Calculated properties

Q: What does DFT-r2SCAN give for interstitial Zr in monoclinic ZrO2 [P21/c] (charge 0)?
A: The Bader charge of one Zr atom 4.5 Å from the defect center is 2.65 e.